Calculations on C12H33F12N6NaO12Si2 (P-1) with r²SCAN+rVV10 yield a first-neighbor distance r(N–H) of 1.02 angstrom, a first-neighbor distance r(O–H) of 1.07 angstrom, a first-neighbor distance r(C–H) of 1.08 angstrom, a first-neighbor distance r(C–O) of 1.22 angstrom, a first-neighbor distance r(Si–F) of 1.68 angstrom and a first-neighbor distance r(Na–F) of 2.18 angstrom.
Calculations on SmYbSe3 (Cmcm) with r²SCAN+rVV10 yield a real part of the dielectric function at 633 nm of 7.5 and an imaginary part of the dielectric constant at a wavelength of 633 nm of 1.6.
With r2SCAN, we obtain for TiPd3Sn (Cmcm) an absorption cross section per particle volume (C_abs/V) for a small sphere immersed in water, 400 to 700 nm of 11 μm²/μm³ and an absorption cross section per particle volume (C_abs/V) for a small sphere immersed in water, 700 to 1350 nm of 5.1 μm²/μm³.
Calculations on CaAgScS3 (P2_1/m) with r2SCAN yield an enthalpy of formation of -1.69 eV per atom.
With r²SCAN+U, we obtain for KRa2Cr2F11 (I4/mmm) a magnetization M of 0.00 μB per atom.
Calculations on ErPd2Si2 (I4/mmm) with r2SCAN (remark: metallic, and in good metals electrons carry most of the heat) yield a bulk/shear modulus ratio of 2.55, a longitudinal sound velocity v_L of 5.05 km/s, a transverse acoustic velocity of 2.56 km/s, an average sound velocity of 2.87 km/s, a Debye characteristic temperature of 334 K and a κ_L,min of 0.87 W m-1 K-1.
With r²SCAN+rVV10, we obtain for K3Y3PuS8 (R-3m) a J_s of 0.11 T.
With r2SCAN, we obtain for LiLuW2O8 (P2/c) a calculated direct band gap with SOC of 4.11 eV.
Calculations on Ag2Zn7 (Cmcm) with r2SCAN yield a silver 4d density of states at the Fermi energy per eV per silver atom of 0.028 and a zinc 3d density of states at the Fermi energy per eV per zinc atom of 0.004.
Calculations on Rb3Ce3HfS8 (R-3m) with r²SCAN+rVV10 yield an enthalpy of formation of -2.05 eV per atom.
With r2SCAN, we obtain for LaInS3 (Pnma) an In quadrupolar coupling constant C_Q (absolute value) of 106 MHz and a highest zero-field quadrupole resonance frequency of the In nuclei of 16.7 MHz.
With r2SCAN, we obtain for SrPtF6 (P-31c) an electron effective mass m_n* (density of states) of 11 m_e, an electron effective density of states (Nc) at 300 K of 9.6e+20 cm^-3, a splitting between the lowest and second-lowest conduction bands of 0.01 eV, a m_h* of 8.2 m_e, a hole DOS effective mass of 15 m_e and a VB effective density of states at 300 K of 1.5e+21 cm^-3.
Calculations on Y2Pd6B (R-3m) with r2SCAN yield a bulk modulus K of 147 GPa.
Calculations on SnSi23 (Pm-3n) with r2SCAN yield an electron occupation of the 5s subshell per tin atom of 1.8, an E_F-referenced center of mass of the occupied Sn 5s partial DOS of -6.24 eV, an electron occupation of the 5p subshell per tin atom of 1.9, an E_F-referenced center of mass of the occupied Sn 5p partial DOS of -3.66 eV, an electron occupation of the 3p subshell per silicon atom of 2.8 and an E_F-referenced center of mass of the occupied Si 3p partial DOS of -3.94 eV.
Calculations on Sn6AsTe3Se2 (C2/m) with r²SCAN+rVV10 yield a ħω_p of 3.81 eV, an rms electron group velocity at E_F of 7.44 ×10⁵ m/s, a ρ_0 × λ of 26.8 ×10⁻¹⁶ Ω m², a lowest Drude plasma frequency of 3.61 eV, a max. plasma freq. of 4.05 eV and a figure of merit ρλ along the optimal transport axis of 23.8 ×10⁻¹⁶ Ω m².
Calculations on RuZnGe4 (I4/mcm) with r2SCAN yield an interband part of Im ε(ω) at a photon energy of 3 eV of 26 and an interband part of Im ε(ω) at a photon energy of 5 eV of 15.